With PW91, we obtain for SnGeTeSe (Cm) (remark: doubtful: it includes the strain energy of another functional's geometry) an energy of mixing ΔE<sub>mix</sub> (reference states: SnGeTe<sub>2</sub> and SnGeSe<sub>2</sub>, both in space group Cm) of 12.05 meV/atom.